Ga3AlP4 (P-43m), interstitial Zn, an ordered alloy | HSE06 hybrid DFT (remark: a further charge may be stable; a lower state may be missing; the guest may have taken a host atom's site; this method missed its lab check) | lowest thermodynamically stable charge state 0.00 e
ScAl7N8 (Cm), interstitial Au, an ordered alloy | r2SCAN with HSE06 band edges (remark: a lower state may be missing; a charge may not be stable; a further charge may be stable) | lowest thermodynamically stable charge state -2 e
alpha-beryllium monoxide, substitutional gadolinium impurity at the beryllium site | DD-RSH-CAM (remark: this method missed its lab check) | lowest thermodynamically stable charge state -5 e
ferroelectric LiTaO3 (R3c), interstitial Pt | DD-RSH-CAM (remark: a lower state may be missing; a further charge may be stable; this method missed its lab check) | lowest thermodynamically stable charge state -2 e
1T-HfS2 (P-3m1), Ag on Hf's site | r2SCAN+rVV10 with HSE06 band edges (remark: a lower state may be missing) | lowest thermodynamically stable charge state -3 e
ordered Mg0.75Cd0.25Te (#215), substitutional nitrogen impurity at the tellurium site, an ordered alloy | DD-RSH-CAM (remark: a further charge may be stable; a lower state may be missing; this method missed its lab check) | lowest thermodynamically stable charge state -1 e
Al7BN8 (#8), substitutional iron impurity at the boron site, an ordered alloy | DD-RSH-CAM (remark: the carriers may be the host's own; a charge may not be stable; this method missed its lab check) | lowest thermodynamically stable charge state -3 e
rhombohedral moly disulfide, substitutional bismuth impurity at the molybdenum site | HSE06 hybrid DFT (remark: a charge may not be stable; this method missed its lab check) | lowest thermodynamically stable charge state -2 e
HfSiO4 (I41/amd), Ni on Si's site | DD-RSH-CAM (remark: this method missed its lab check) | lowest thermodynamically stable charge state -2 e
ordered AlSb0.5As0.5 (#115), substitutional titanium impurity at the aluminum site, an ordered alloy | r2SCAN+rVV10 with HSE06 band edges (remark: a charge may not be stable; this method missed its lab check) | lowest thermodynamically stable charge state -1 e
CuAu-I Ga0.5Al0.5As, substitutional nickel impurity at the aluminum site, an ordered alloy | r2SCAN with HSE06 band edges (remark: a charge may not be stable; this method missed its lab check) | lowest thermodynamically stable charge state -2 e
rhombohedral germanium(II) telluride, substitutional nitrogen impurity at the tellurium site | HSE06 hybrid DFT (remark: a further charge may be stable; this method missed its lab check) | lowest thermodynamically stable charge state -3 e
diarsenic triselenide (As2Se3) (#12), substitutional vanadium impurity at the arsenic site, on the 4i site with 6 Se neighbours at a mean 2.68 Å | r2SCAN+rVV10 with HSE06 band edges (remark: a charge may not be stable; a further charge may be stable; this method missed its lab check) | lowest thermodynamically stable charge state -3 e
zinc blende ZnS, substitutional antimony impurity at the zinc site | r2SCAN with HSE06 band edges (remark: a further charge may be stable) | lowest thermodynamically stable charge state -1 e
indium mononitride (InN), substitutional manganese impurity at the indium site | DD-RSH-CAM (remark: a further charge may be stable; this method missed its lab check) | lowest thermodynamically stable charge state 0.00 e
cubic boron monoarsenide (#216), substitutional potassium impurity at the boron site | DD-RSH-CAM | lowest thermodynamically stable charge state -2 e
ordered Ga0.875Al0.125As (#216), chromium interstitial, an ordered alloy | DD-RSH-CAM (remark: a lower state may be missing; a further charge may be stable; this method missed its lab check) | lowest thermodynamically stable charge state 0.00 e
tetragonal perovskite lead(II) titanate, manganese interstitial | DD-RSH-CAM (remark: a lower state may be missing; a further charge may be stable; this method missed its lab check) | lowest thermodynamically stable charge state 0.00 e
YAG (Y3Al5O12) (Ia-3d), Ir on Y's site | r2SCAN with HSE06 band edges | lowest thermodynamically stable charge state -2 e
GaAl3P4 (P-43m), Pb on Al's site, an ordered alloy | DD-RSH-CAM (remark: a lower state may be missing; a charge may not be stable; a further charge may be stable; this method missed its lab check) | lowest thermodynamically stable charge state -1 e
ordered Hf0.5Zr0.5O2 (#65), substitutional copper impurity at the zirconium site | HSE06 hybrid DFT (remark: this method missed its lab check) | lowest thermodynamically stable charge state -3 e
rutile magnesium difluoride (#136), substitutional bromine impurity at the fluorine site | r2SCAN with HSE06 band edges | lowest thermodynamically stable charge state 0.00 e
ordered In0.25Al0.75As (#215), substitutional niobium impurity at the indium site, an ordered alloy | r2SCAN with HSE06 band edges | lowest thermodynamically stable charge state 0.00 e
ordered In0.5Al0.5P (#115), substitutional silver impurity at the aluminum site | r2SCAN with HSE06 band edges | lowest thermodynamically stable charge state -2 e